formula, space group, functional, result
GdAgO₂, "P6₃/mmc, hexagonal", DFT-r2SCAN, conduction-band density-of-states effective mass 0.69 m0; Nc at room temperature 1.4e+19 cm^-3; energy of the next same-spin conduction band above the lowest conduction band 0.55 eV; effective mass of holes 3.3 m0; density-of-states mass md* for holes 15 m0; effective density of states at the valence band edge at room temperature 1.4e+21 cm^-3
KMnCr₂O₈, "P-1, triclinic", r2SCAN+U, conduction-band density-of-states effective mass 13 m0; Nc at room temperature 1.2e+21 cm^-3; energy of the next same-spin conduction band above the lowest conduction band 0.57 eV; effective mass of holes 6.5 m0; density-of-states mass md* for holes 5.3 m0; effective density of states at the valence band edge at room temperature 3e+20 cm^-3
Sr2CaAsCl3, P4/mmm, r2SCAN+rVV10, conduction-band density-of-states effective mass 1.3 m0; Nc at room temperature 3.5e+19 cm^-3; CB1–CB2 separation 0.00 eV; effective mass of holes 0.48 m0; density-of-states mass md* for holes 0.85 m0; effective density of states at the valence band edge at room temperature 2e+19 cm^-3
CsHgBeF₆, "C2, monoclinic", DFT-r2SCAN, conduction-band density-of-states effective mass 12 m0; Nc at room temperature 1e+21 cm^-3; energy of the next same-spin conduction band above the lowest conduction band 4.10 eV; density-of-states mass md* for holes 21 m0; effective density of states at the valence band edge at room temperature 2.4e+21 cm^-3; separation of the two highest valence bands in the VBM spin channel 0.53 eV